Simulation summary

LiMg₂ (P3̄m1); GGA-PBEsol; lattice constant a 3.148 Å; lattice constant c 15.14 Å; density 1.420 g/cm³; mean distance to the nearest neighbour 3.080 Å; shortest distance from Mg to another atom 3.053 Å
Cs2SnICl5 (I4mm), +3% biaxial strain in the (100) plane, other dimensions held; HSE06@PBE; calculated smallest direct gap 2.783 eV
NaAlAsI (Fmmm), -1% (010) biaxial strain; GGA-PBE; volume 27.6 Å³/atom
Cs₅Sr₂As₃ (I4/mmm), -0.75% (100) biaxial strain; LAK; calculated band gap 0.58 eV
HfZrW₂Mo₂ (Imm2); GGA-PBEsol; volume 17.8 Å³/atom
KTlCl₂ (P3̄m1); r2SCAN meta-GGA; elastic constant C13 16.28 GPa; elastic constant C33 37.96 GPa; elastic constant C44 12.80 GPa; Poisson's ratio (Hill average) 0.330; longitudinal speed of sound in a polycrystal 2.768 km/s; transverse speed of sound in a polycrystal 1.395 km/s
GeAl₂Te₄ (R3̄m); rev-vdW-DF2; volume 27.5 Å³/atom
Lu4Sb2O (I4/mmm); LAK; density of states within about 0.2 eV of the Fermi level 0.391 states/eV per atom
W₂CuAl₅ (P4/mmm), +1.6% (110) biaxial strain; PBE+SOC (remark: doubtful); density of states within about 0.2 eV of the Fermi level 0.135 states/eV per atom
Tl2NiVO4 (Imma); r2SCAN meta-GGA; net magnetic moment 0.37 μB/atom
Ga₄Al₂N₅As (P3m1); SevenNet-0 (machine-learned potential); elastic constant C44 23.01 GPa; Poisson's ratio (Hill average) 0.329; longitudinal speed of sound in a polycrystal 5.742 km/s; transverse speed of sound in a polycrystal 2.898 km/s; elastic Debye temperature 410.5 K
Zn₂AlTaO₆ (Fm3̄m); MACE-MPA-0 (machine-learned potential) (remark: without LO-TO splitting); highest zone-center phonon frequency 912 cm-1
rhombohedral germanium selenide; GGA-PBE; lowest optical phonon at the zone centre (negative if imaginary) 98.07 cm⁻¹
Hg₂AsBr (R3̄m), lattice parameters set to Hg₂PBr values; r2SCAN meta-GGA; density of states within about 0.2 eV of the Fermi level 0.301 states/eV per atom; mean Fermi velocity 7.104 10⁵ m/s
Fe₃Ni₃C₂ (C2), -1.5% [001] uniaxial strain; GGA-PBEsol; net magnetic moment 0.78 μB/atom
PbTiO₂Te (Pmm2); DFT-LDA; density of states within about 0.2 eV of the Fermi level 0.111 states/eV per atom